Computed values

CdMoTeO6 in P-421m by r2SCAN, corrected for spin-orbit coupling → E_f -1.63 eV per atom
CsBa₂SnS₄Cl in P2₁/c by MS2 → E_f -1.72 eV per atom
CrB-type ScSi in Cmcm by r²SCAN → E_f -0.87 eV per atom
BaIn₂O₄ in P2₁/c by r2SCAN0 → E_f -2.16 eV per atom
B2 LuIr by MACE-MPA-0 (a learned potential that was trained on PBE), at its own relaxed structure and not DFT's → E_f -0.97 eV per atom; vs measured: formation enthalpy = -171 kJ/mol (298 K, high temperature calorimetry)
Sr₂CdGe₂OS₆ in P4̄2₁m by vdW-DF-cx → E_f -1.29 eV per atom
orthorhombic Ni₂Si by optB86b-vdW → E_f -0.54 eV per atom; vs measured: formation enthalpy = -33.5 kcal/mol (298 K)
thio-LISICON Li₄GeS₄ by rev-vdW-DF2 → E_f -1.13 eV per atom
orthorhombic YAlO₃ by vdW-DF-cx → E_f -3.52 eV per atom; vs measured: formation enthalpy = -1813.4 kJ/mol (perovskite, 298 K)
layered Cs₃Sb₂I₉ by r2SCAN+D3 → E_f -1.03 eV per atom
magnetite (Fe3O4) in Fd-3m by BEEF-vdW → E_f -1.32 eV per atom; vs measured: formation enthalpy = -1118.4 kJ/mol (magnetite, 298.15 K)
Bi₆Cu₃S₁₀I in Pnma by r²SCAN → E_f -0.39 eV per atom